rhombohedral CuCoW₂Nb₄ (space group R3̄m) was studied in HSE06, where its ΔHf equals 0.04 eV per atom. orthorhombic Na₂CsP (space group Pmmn) was studied in PBEsol, where its ΔHf equals -0.29 eV per atom. Within SCAN, trigonal Al₅ZrC₄ (space group P3m1) (remark: doubtful: it includes the strain energy of another functional's geometry) is found to have a ΔHf of -0.01 eV per atom. Within PET-OMAD-S+D3(BJ) (machine-learned potential), trigonal Zn₃MgSe₃Te (space group P3m1) is found to have a ΔHf of -0.65 eV per atom. cubic Ba₂NaO₆Br (space group Fm3̄m) was studied in PBEsol, where its ΔHf equals -1.57 eV per atom. Within r2SCAN, orthorhombic Pd₂Co₅ (space group Immm) (FM) (remark: doubtful: it includes the strain energy of another functional's geometry) is found to have a ΔHf of 0.02 eV per atom. tetragonal In₂CuAgTe₄ (space group I4̄) was studied in r2SCAN, where its ΔHf equals -0.37 eV per atom. Within PBEsol, trigonal Sn₄Ru₆Pd (space group P3m1) is found to have a ΔHf of 0.10 eV per atom. Within r2SCAN, rhombohedral Ga₃CuZr₂ (space group R3̄m) is found to have a ΔHf of -0.55 eV per atom. Within optB88-vdW, monoclinic AlSc₂YN₄ (space group Cm) (remark: doubtful: it includes the strain energy of another functional's geometry) is found to have a ΔHf of -2.05 eV per atom. trigonal Al₃GaN₂P₂ (space group P3m1) was studied in r2SCAN, where its ΔHf equals -0.65 eV per atom. Within PET-OMat-S (machine-learned potential), Co3Ag6Sn2Bi (space group P3m1) is found to have a ΔHf of 0.22 eV per atom. In3Al3Sb2As4 (space group P3m1) was studied in HSE06 (remark: doubtful: it includes the strain energy of another functional's geometry), where its ΔHf equals -0.38 eV per atom. monoclinic Sn₂InAg₈ (space group C2/m) was studied in HSE06, where its ΔHf equals -0.01 eV per atom. Li2BaGeSTeSe2 (space group Cm) was studied in r2SCAN, where its ΔHf equals -1.29 eV per atom. Within rVV10, C4H5PO4S (space group P-1) is found to have a ΔHf of -0.45 eV per atom.